Crystal  Space group  Case  Method  Remark  Result
near-interfacial V_O in an amorphous Y2O3/SiO2 bilayer, both layers amorphous  -  site with 1 Si and 3 Y neighbors in amorphous Y2O3, 0.7 Å away from interface 1, electron chemical potential at the a-Y2O3 VBM, with respect to O2 molecules  DFT-r2SCAN  one site in one model; not checked against measurements  formation energy (charge 0) 6.21 eV
amorphous In-Ga-Zn oxide (In:Ga:Zn = 1:1:4)  -  O atom (bonded to 1 In, 1 Ga and 2 Zn; 3.05 Å from the defect) at an O vacancy holding two H (charge +2; as one H on metal and a hydroxyl; the missing O was bonded to 2 In and 2 Zn; nearest metals In at 1.9 Å, Zn at 2.1 Å, Zn at 2.2 Å, Ga at 3.1 Å and In at 3.2 Å)  HSE06 on r2SCAN geometries  such values missed their lab check; a learned potential made the glass  quadrupole coupling C_Q of ¹⁷O 3.39 MHz
single Ga adatom on the Pt(100) surface  -  -  transition-state theory on RPBE with r2SCAN+rVV10's prefactor  the same calculation in r2SCAN+rVV10 missed its lab check on barriers  rate per path of hopping in the easiest direction (25 °C) 0.13 s⁻¹; rate per path of hopping in the easiest direction (100 °C) 75 s⁻¹; rate per path of hopping in the easiest direction (250 °C) 100000 s⁻¹; rate per path of hopping in the easiest direction (400 °C) 5.5e+06 s⁻¹
palladium incorporated substitutionally at one lattice site 5.2 Å into ferromagnetic nickel from its (100) surface  -  -  r2SCAN+rVV10 on rescaled rev-vdW-DF2 geometries  the same calculation in rev-vdW-DF2 missed its lab check on pure metals  substitution energy (Pd taken from solid Pd, Ni returned to ferromagnetic solid Ni) 0.27 eV
parallel bilayer of H-WTe2 on GaS in AbbA BcB stacking  -  bottom-up stacking notation, uppercase anions, strained into a commensurate 1×1 cell  r2SCAN+rVV10  not checked against measurements  interlayer spacing between the facing atomic planes 3.457 Å; electrostatic potential step (vacuum above minus below) -40.7 mV; interlayer shear mode of rigid layers 12.5 cm-1; interlayer breathing mode of rigid layers 25.2 cm-1; electron transfer from the lower layer to the upper 0.60 ×10¹² cm⁻²
five-coordinate site of GaF3(01-12)  -  reaction Ga(OiPr)3* → Ga vacancy + Ga(OiPr)3(g) at a top Ga atom (originally bonded to 5 F), 2.01 nm² surface cell  RPBE//r2SCAN+rVV10  not checked against measurements; a state is an ion pair, not a neutral adsorbed molecule; a state may be metastable  desorption energy of the etch product 0.94 eV
reaction chd* → cyclo[CH2CHCHCHCHCH]* + H* on Al/Ru-terminated RuAl(110)  -  chd: 1,3-cyclohexadiene  r2SCAN+rVV10//rev-vdW-DF2  not checked against measurements; the slab's lower magnetic state isn't used  reaction energy (each species adsorbed separately) -0.67 eV
CuYP2S6 monolayer with the CuInP2S6 prototype structure  -  antipolar state, polarization alternating row by row of cells, polar form's lattice parameters  r2SCAN+rVV10  not checked against measurements  energy relative to the polar form -62.4 meV per 10-atom cell
amorphous oxide with a metal composition of In:Ga:Zn = 4:1:1  -  In atom (bonded to 6 O; 3.27 Å from the defect) at interstitial H (charge -1; as H on metal; nearest metals Ga at 1.6 Å, In at 2.0 Å, In at 3.1 Å, In at 3.3 Å and In at 3.4 Å)  DFT-r2SCAN  not checked against measurements; a learned potential made the glass; usually not the lowest form at this charge; includes a lasting rearrangement of the glass; without the cell's charged background, about 0.2 eV higher per unit of positive charge; with the core hole its sign may differ  initial-state In 1s binding-energy shift (relative to its element's mean in the defect-free film) -0.02 eV; initial-state In 1s binding-energy shift (relative to the same atom without the defect) -0.32 eV
amorphous oxide with a metal composition of In:Ga:Zn = 2:3:1  -  O atom (neighbours Ga at 1.89 Å (which has 5 O), In at 2.12 Å (5 O), In at 2.34 Å (6 O), In at 2.42 Å (4 O); 2.52 Å from the defect) at an O vacancy (charge 0; the missing O was bonded to 2 In, 1 Ga and 1 Zn; nearest metals In at 1.9 Å, Ga at 2.2 Å, Zn at 2.4 Å, In at 2.8 Å and Ga at 3.5 Å)  HSE06 ΔSCF on r2SCAN geometries  not checked against measurements; a learned potential made the glass  core-level O 1s binding-energy shift (relative to its element's mean in the defect-free film) 0.16 eV
clean AlN(000-1)-(2×2) with Al adatoms  -  reaction N2H4(g) → N2H3* + H* (dissociative adsorption; N2H3 goes to the Al adatom and H to the N rest atom) at an adatom and the nearest rest atom (bare Al and bare N), 1.00 nm² surface cell  r2SCAN+rVV10  not checked against measurements  adsorption energy before reaction (negative if bound) -2.25 eV; reaction energy (from the separated reactants to the product) -3.15 eV
amorphous phase of GeSe  -  reaction Ge-Se + H2O → Ge-OH + H-Se of one molecule with one Ge-Se bond, one site chosen for a low-lying TS, d(Ge–Se) = 2.52 Å, ∠Ge–Se–Ge = 89°, 3 Se on the attacked Ge, 2 Ge on the leaving Se  PBE0-D3(BJ) on r2SCAN+rVV10 geometries  a learned potential made the glass  theoretical gap of the cell at Γ (before the molecule comes) 1.99 eV; theoretical gap of the cell at Γ (with the molecule beside it, before it reacts) 1.99 eV
S-containing (21-31) twin boundary (TB) in HCP Ru  -  interstitial solute, areal density 3.21 nm⁻²  PBEsol + Landauer transport  the same calculation in r2SCAN missed its lab check on pure metals' clean boundaries; may not be converged  specific resistance added to the clean boundary's -0.002 fΩ m²; specific resistance 0.765 fΩ m²; mean electron reflection probability 53.5 %; Landauer conductance per area 0.6998 ×10¹⁵ S/m²
hydroxylated anatase TiO2 (001) facet with 4.7 singly coordinated OH groups per nm²  -  surface Ti atom (bonded to 5 O, and to O of the adsorbate; 1.5 Å below the adsorbate-free surface's top heavy atom) beside the adsorbed product of the step O-Ti(OtBu)3* + H2O → O-Ti(OH)(OtBu)2* + tBuOH (earlier: Ti(OtBu)4 binds at O-H and loses OtBu as tBuOH), 0.78 nm⁻² coverage  r2SCAN ΔSCF on r2SCAN+rVV10 geometries  its lab check passed, but had no case like this; the real surface's full reconstruction is left out; the product may have lower forms; less sure for a transition metal in a compound  core-level Ti 2p3/2 binding-energy shift (relative to the substrate's own line) -0.10 eV; initial-state part of the Ti 2p3/2 shift (relative to the substrate's own line) -0.16 eV; final-state (screening) part of the Ti 2p3/2 shift (relative to the substrate's own line) 0.06 eV
cubic CoAl  Pm-3m  sheared along [001] on (110) with all other stress components relaxed to a constant 2 GPa hydrostatic tension, stress and strain in excess of their hydrostatic values  RPBE  -  true shear stress (at 21% shear strain) 18.6 GPa; true shear stress (at 24.5% shear strain) 19.2 GPa; true shear stress (at 28% shear strain) 19.3 GPa; true shear stress (at 31.5% shear strain) 18.8 GPa
near-interface O vacancy complexed with 2 H atoms at Al2O3/cation-terminated In0.5Ga0.5As(001)  -  0.1 Å below interface 1 on the In0.5Ga0.5As side, top Al2O3/cation-terminated In0.5Ga0.5As(001) interface  DFT-r2SCAN  one site in one model; one charge is only metastable; the passivant doesn't stay bonded at the defect; the same calculation in HSE06 missed its lab check  transition level above valence band of In0.5Ga0.5As (+4/+2) -1.14 eV; transition level above valence band of In0.5Ga0.5As (+3/+2) -2.31 eV